Computed values

## SnHgSr (space group P63mc, no. 186), -1% uniaxial deformation along [0001]
PET-MAD-S 1.6 (machine-learned potential) results
remark: without LO-TO splitting
maximum zone-center phonon frequency (no LO-TO splitting): 136 cm^-1

## MoAl5 (space group Amm2)
HSE03 results
remark: without LO-TO splitting
maximum zone-center phonon frequency (no LO-TO splitting): 356 cm^-1

## BaO3 (space group Aea2, no. 41), at 10 GPa
r²SCAN+D3(BJ) results
remark: without LO-TO splitting
maximum zone-center phonon frequency (no LO-TO splitting): 962 cm^-1

## Ag2BaS2 (space group P-3m1, no. 164)
DFT (LDA) results
remark: without LO-TO splitting
maximum zone-center phonon frequency (no LO-TO splitting): 268 cm^-1

## Rh2CoTi3 (space group P4/mmm, no. 123)
PET-OMat-S (machine-learned potential) results
remark: without LO-TO splitting
maximum zone-center phonon frequency (no LO-TO splitting): 270 cm^-1

## ZrSrF6 (space group Fm-3m, no. 225)
DFT-PBEsol results
remark: without LO-TO splitting
maximum zone-center phonon frequency (no LO-TO splitting): 611 cm^-1

## Pt4Mo (space group I4/m, no. 87), ε_biax = +1% in the (001) plane
DFT (r2SCAN) results
remark: without LO-TO splitting
maximum zone-center phonon frequency (no LO-TO splitting): 167 cm^-1

## Lu2CCl2 (space group R-3m, no. 166)
r²SCAN+D3(BJ) results
remark: without LO-TO splitting
maximum zone-center phonon frequency (no LO-TO splitting): 562 cm^-1

## LiCsTeO4 (space group F-43m, no. 216)
DFT (r2SCAN) results
remark: without LO-TO splitting
maximum zone-center phonon frequency (no LO-TO splitting): 861 cm^-1

## Si7Sn (space group I-42m, no. 121)
DFT-PBEsol results
remark: without LO-TO splitting
maximum zone-center phonon frequency (no LO-TO splitting): 499 cm^-1

## CaMg3 (space group Pm-3m, no. 221)
WC results
remark: without LO-TO splitting
maximum zone-center phonon frequency (no LO-TO splitting): 229 cm^-1

## Mg2PbSiBi4 (space group I-4, no. 82)
DFT-PBEsol results
remark: without LO-TO splitting
maximum zone-center phonon frequency (no LO-TO splitting): 292 cm^-1